Computed values

Task: estimate the DD-r²SCANH result for a P<sub>S</sub> center (site 1 of 2) in monoclinic Ga<sub>2</sub>Ag<sub>2</sub>S<sub>3</sub>Te (C2) (on 1 of 12 sublattice sites).
Answer: theoretical widest gap in the density of states around E<sub>F</sub> 1.191 eV, theoretical highest occupied to lowest unoccupied eigenvalue gap 0.000 eV and largest local spin magnetic moment μ<sub>spin</sub> 0.216 μ_B

Task: estimate the r²SCAN+D3(BJ)-ATM result for a P<sub>Te</sub> center (site 3 of 4) in trigonal Cd<sub>5</sub>MgS<sub>2</sub>Te<sub>4</sub> (P3m1) (on 1 of 12 sublattice sites) (remark: doubtful).
Answer: theoretical widest gap in the density of states around E<sub>F</sub> 0.543 eV